Calculated properties

Within r2SCAN+rVV10, Sn(AsO4)(OH)·H2O (P-1) is found to have a self-trapped hole (STH) binding energy of 1.29 eV, a STH level depth of 2.91 eV and a depth of the self-trapped hole level on O of 2.91 eV.

the cubic Ni3Ga3Al (110) surface (Ia-3d, #230) was studied in RPBE, where its ΔE_ads(CO) at the RPBE level equals -1.08 eV.

triclinic Li3CuMgBeAl4Se2S8 (P1, #1) was studied in r2SCAN, where its bulk modulus B_0 equals 57 GPa.

Within HSE06, orthorhombic GeMo2O8 (Pnnm, #58) is found to have an enthalpy of formation of -1.80 eV atom⁻¹.

Mn4Co4Rh4SnSb3 (Cmmm) was studied in r2SCAN, where its G equals 79 GPa and its modulus of elasticity equals 206 GPa.

Within r2SCAN+U, trigonal SrNiTeO6 (P312, #149) is found to have a bulk modulus B_0 of 112 GPa.

monoclinic CsBa6Zr7O21 (P2/m, #10) was studied in r2SCAN, where its crystallographic density D_x equals 6.12 g/cm³, its formation energy with respect to competing phases equals 27 meV/atom, its cohesive energy equals 6.65 eV atom⁻¹ and its DOS(E_F) equals 0.32 per eV per atom.

Within r2SCAN, orthorhombic Ta4BTe8 (Pbam, #55) is found to have an enthalpy of formation of -0.47 eV atom⁻¹.